{"formula": "Ba2TiRuO6", "sg": "P4/mmm, tetragonal", "xc": "TPSS", "remark": "doubtful: it includes the strain energy of another functional's geometry", "heat of formation [eV atom⁻¹]": -2.5}
{"formula": "Mg3Zn3S2Se4", "sg": "Pmn21, orthorhombic", "case": "2 + 2 superlattice", "xc": "TPSS", "remark": "doubtful: it includes the strain energy of another functional's geometry", "heat of formation [eV atom⁻¹]": -1.0}
{"formula": "MoVS2TeSe", "sg": "P3m1, trigonal", "case": "2 + 2 superlattice", "xc": "DFT-LDA", "remark": "doubtful: it includes the strain energy of another functional's geometry", "heat of formation [eV atom⁻¹]": -0.8}
{"formula": "HfVAl2Sb2", "sg": "F222, orthorhombic", "xc": "r2SCAN meta-GGA", "remark": "doubtful: it includes the strain energy of another functional's geometry", "heat of formation [eV atom⁻¹]": -0.1}
{"formula": "Zr2MoWN4", "sg": "P-6m2, hexagonal", "case": "2 + 2 superlattice", "xc": "DFT (PBEsol)", "remark": "doubtful: it includes the strain energy of another functional's geometry", "heat of formation [eV atom⁻¹]": -1.2}
{"formula": "InAlAsBi", "sg": "Pmm2, orthorhombic", "xc": "DFT (PBEsol)", "heat of formation [eV atom⁻¹]": -0.1}
{"formula": "PbBr2", "case": "two-dimensional crystal", "xc": "DFT-LDA", "remark": "doubtful: it includes the strain energy of another functional's geometry", "heat of formation [eV atom⁻¹]": -1.1}
{"formula": "AlInGa2Sb4", "sg": "P3m1, trigonal", "case": "2 + 2 superlattice", "xc": "DFT (PBEsol)", "heat of formation [eV atom⁻¹]": -0.1}
{"formula": "BaPbHf2O6", "sg": "P4/mmm, tetragonal", "xc": "r2SCAN meta-GGA", "heat of formation [eV atom⁻¹]": -3.3}
{"formula": "Al2AsP", "sg": "R3m, rhombohedral", "xc": "SevenNet-l3i5 (machine-learned potential)", "heat of formation [eV atom⁻¹]": -0.6}
{"formula": "SnGeO4", "sg": "P-421m, tetragonal", "xc": "r2SCAN meta-GGA", "heat of formation [eV atom⁻¹]": -1.8}
{"formula": "Cd4TeSSe2", "sg": "P3m1", "case": "3 + 3 superlattice", "xc": "PET-OMat-S (machine-learned potential)", "heat of formation [eV atom⁻¹]": -0.6}